DFT results

NbIr3 (P63/mmc), (10-10) surface, 9.6 Å film | r2SCAN meta-GGA | electronic DOS in a window of about ±0.2 eV centered on the Fermi energy 0.804 states/eV per atom
Hf2Ga2Al (Fdd2, orthorhombic), (100) facet, thickness t = 11.6 Å | HSE03 | calculated band-gap energy 0.00 eV